DFT results

Calculations on PdAg₂GeSe₄ (space group I4̄, no. 82) with r2SCAN+rVV10 yield a volume of 24.4 Å³/atom.

Calculations on Ba2Ag2Au3 (space group Cmcm) with r²SCAN yield a states at Fermi level with spin-orbit coupling of 0.27 per eV per atom.

Calculations on Ti₃Ge (space group Cmcm, no. 63) with r²SCAN yield a resistivity times mean free path along worst axis of 41.3 ×10⁻¹⁶ Ω m².

Calculations on U₂PmCs₃S₆ (space group C2/m, no. 12) with r2SCAN+rVV10 yield a site moments without 4f moments (Pm) of 0.05 μB and a site moments without 4f moments (U) of 2.55 μB.

Calculations on Ag5Pb2O6 (space group P-31m) with r²SCAN yield a field gradient Vzz (Pb) of 4.79 ×10²¹ V/m², a field gradient's asymmetry (Pb) of 0.00, a field gradient Vzz (O) of -5.05 ×10²¹ V/m², a field gradient's asymmetry (O) of 0.03, a quadrupole coupling size (O) of 3.13 MHz and a highest NQR line (O) of 0.938 MHz.

Calculations on In₂Ag₄CaSr (space group R3̄m, no. 166) with r²SCAN yield a mean Bader basin volume (Sr) of 20.4 Å³, a mean Bader basin volume (Ca) of 14.3 Å³, a mean Bader basin volume (Ag) of 26.3 Å³ and a mean Bader basin volume (In) of 26.6 Å³.

With r²SCAN, we obtain for Pt₂RhMn (space group P4/mmm, no. 123) a reflectance (450 nm) of 63 %, a reflectance (550 nm) of 64 %, a reflectance (633 nm) of 63 % and a reflectance (650 nm) of 64 %.

With r²SCAN, we obtain for ScSmGe₂O₇ (space group C2, no. 5) a volume of 13.3 Å³/atom.